Simulation summary

Formula & Symmetry & System & Functional & Mean radial displacement of the defect's first coordination shell (positive outward) [angstrom] & Maximum atomic displacement in the host lattice [angstrom] \\
\hline
Ga$_7$Pt$_3$ & Im$\bar{3}$m, no. 229 & neutral Pt vacancy, 40-atom cell & GGA-PBEsol & -0.105 & 0.146 \\
beta-NOTa & - & neutral O vacancy, 24-atom cell & GGA-PBE & 0.024 & 0.122 \\
AuSi$_3$Sr & I4mm, no. 107 & neutral Si vacancy (5-fold site), under +0.75% of biaxial strain in the (001) plane (on the ordered crystal's own axes), 25-atom cell & GGA-PBEsol & -0.234 & 0.360 \\
Pt$_3$SSe$_7$Ta & P3m1, no. 156 & neutral S-on-Se antisite defect (site 5 of 7), 36-atom cell & PBE+D3(BJ) & -0.282 & 0.311 \\
MoSe$_3$TaTe & P3m1, no. 156 & neutral Mo-on-Se antisite defect (site 2 of 3), 24-atom cell & rev-vdW-DF2 & -0.204 & 0.206 \\
Ge6Si & C2/m & neutral Ge vacancy (site 5 of 6), 42-atom cell & GGA-PBE & -0.323 & 0.392 \\
AlIn$_5$N$_6$ & P3m1, no. 156 & neutral N vacancy (site 5 of 6), 36-atom cell & GGA-PBEsol & -0.086 & 0.096 \\
Ge$_4$SSe$_3$ & Pm, no. 6 & neutral Ge vacancy (site 4 of 4), 32-atom cell & rVV10 & 0.049 & 0.244 \\